{"compound": "regular Ge-Ge bond with an added H atom near the GeO2/Ge(001) interface", "system": "at a depth of 1.1 Å in the Ge from interface 1", "method": "DFT-r2SCAN", "remark": "one site in one model; shallow levels aren't counted; the passivant doesn't stay bonded at the defect; the defect moves or rebonds away from this site; includes a wider rearrangement of the stack", "stable charge with the Fermi level at the VBM of Ge [e]": 1, "stable charge with the Fermi level at the CBM of Ge [e]": -1}